Computed values

1. Nb3Te (Pm-3n), Mg_Nb, 1/24 substitution: DFT (PBEsol) substitutional energy 1.6 eV
2. Zr2CuAl5 (Pbam), Hf_Zr, 1/8 substitution: DFT-LDA (remark: doubtful: it includes the strain energy of another functional's geometry) substitutional energy 0.3 eV
3. GaAl7As4Sb4 (R3m), Sn_Sb (site 2 of 4), 1/12 substitution: PET-OMAD-S (machine-learned potential) substitutional energy 0.8 eV
4. CdZn3Se4 (Amm2), Sb_Se (next to 2 Cd and 2 Zn), 1/16 substitution: HSE06 hybrid DFT (remark: doubtful: it includes the strain energy of another functional's geometry) substitutional energy 2.8 eV